Computed values

WMoPt2 (space group Cmmm) by r²SCAN => density of states N(E) averaged over approximately E_F ± 0.2 eV 0.751 states/eV per atom, mean magnitude of the group velocity on the Fermi surface 4.083 10⁵ m/s, polycrystalline shear modulus in the Voigt-Reuss-Hill approximation 153.8 GPa, VRH-averaged elastic modulus E 395.5 GPa, Poisson's ratio (Voigt–Reuss–Hill average) 0.286, longitudinal sound velocity v_l (polycrystalline) 5.304 km/s
Sc3TiPd4 (space group I4/mmm), (001) in-plane biaxial strain of -1% by r²SCAN => density of states N(E) averaged over approximately E_F ± 0.2 eV 0.845 states/eV per atom, energy relative to the unstrained structure 1.945 meV/atom, ⟨σ_∥⟩ (tension positive) -1.379 GPa